Calculated properties

crystal, space group, system, functional, remark, result
Ca₃VN₃ (calcium vanadium nitride), #63, "missing calcium atom (Va_Ca), Wyck. 4c, x/a = 0, y/b = 0.11, z/c = 0.25", r²SCAN with HSE06 band edges, further charges may be stable, transition level above valence band (-1/-2) 0.94 eV; transition level below conduction band (-1/-2) 0.95 eV
orthorhombic LaLuO₃, -, "missing oxygen atom (V_O), Wyck. 4c, x/a = 0.45, y/b = 0.25, z/c = 0.62", DFT-HSE06, further charges may be stable, transition level above valence band (+2/+1) 3.06 eV; transition level below conduction band (+2/+1) 3.31 eV; transition level above valence band (+1/0) 4.09 eV; transition level below conduction band (+1/0) 2.27 eV; transition level above valence band (0/-2) 5.56 eV; transition level below conduction band (0/-2) 0.80 eV
ferroelectric LiTaO₃, -, substitutional molybdenum on the lithium site (Mo_Li), r²SCAN with HSE06 band edges, further charges may be stable, transition level above valence band (+5/+4) 2.54 eV; transition level below conduction band (+5/+4) 2.84 eV; transition level above valence band (+4/+3) 2.80 eV; transition level below conduction band (+4/+3) 2.58 eV; transition level above valence band (+3/+2) 3.13 eV; transition level below conduction band (+3/+2) 2.25 eV
paraelectric hexagonal YMnO3, P63/mmc, "(10-11) surface, ending in half a plane of Y over 2 O, from the bulk band edges", DFT-HSE06, -, electron affinity 2.3 eV
B₂AsP(0 0 1) surface, #115, "outermost layer a half-occupied layer of As, subsurface B", DFT-r2SCAN, -, outer atoms move out from slab middle (As) 0.28 Å
NbO₂I, #62, -, r²SCAN+rVV10, -, layer electron affinity 4.78 eV; layer thickness between outermost nuclei 7.33 Å; layer strain when freed 0.0 %; layer spacing in the crystal 10.48 Å; shortest contact between layers 4.16 Å
half-Heusler HfRhSb(1 1 0) surface, #216, "outermost layer HfRhSb, subsurface HfRhSb, from the bulk band edges", DFT-HSE06, -, electron affinity 2.8 eV
B2 FeCo, Pm-3m, "(110) surface, ending in FeCo over FeCo", DFT-r2SCAN, -, work function 4.9 eV